DFT results

formula & symmetry & method & calculated energy band gap [eV] \\
\hline
GaAl5O9 & C2/m & DFT-r2SCAN & 4.57 \\